Simulation summary

1. theta-Al2O3 (C2/m), vacancy of Al next to a vacancy of O, charge -2, spin 1/2, on the Al site with 4 O at a mean 1.77 Å and the O site with 3 Al at a mean 1.83 Å, about Cs symmetry, nucleus: Al with 4 O at 1.75 to 1.81 Å, 3.29 Å from the atom with the most spin: HSE06 (remark: the isotropic part lacks core polarization) isotropic component of the aluminum-27 hyperfine interaction 24.9 MHz, axial hyperfine coupling constant b of ²⁷Al with A∥ = a + 2b 1.41 MHz